HfF4(100) with one added HfF4 unit, reaction Hf* + 4 F* + 4 CH4(g) → Hf(CH3)4(g) + 4 HF(g) at the added Hf atom (originally bonded to 6 F), 1.52 nm² cell; ωB97M-V//r2SCAN+rVV10 (remark: r2SCAN+rVV10 missed its lab check on which materials etch); energy of the overall reaction per atom removed: 11.74 eV
AlF3 in amorphous form, reaction Al* + 3 F* + 3 C2H6(g) → Al vacancy + Al(C2H5)3(g) + 3 HF(g) at a top Al atom (originally bonded to 5 F), surface area of 1.39 nm² per cell; RPBE//r2SCAN+rVV10 (remark: r2SCAN+rVV10 missed its lab check on which materials etch; one site of one small amorphous model); energy of the overall reaction per atom removed: 8.42 eV
amorphous Al2O3 with 7.2×10¹⁴ F atoms/cm², reaction Al* + 3 F* + 3 HNMe2(g) → Al vacancy + Al(NMe2)3(g) + 3 HF(g) at a top Al atom (originally bonded to 2 O and 2 F), surface area of 1.11 nm² per cell; rev-vdW-DF2//r2SCAN+rVV10 (remark: r2SCAN+rVV10 missed its lab check on which materials etch; one patch of a glass that a learned potential made; the surface is metastable, as it has a lower form); energy of the overall reaction per atom removed: 5.78 eV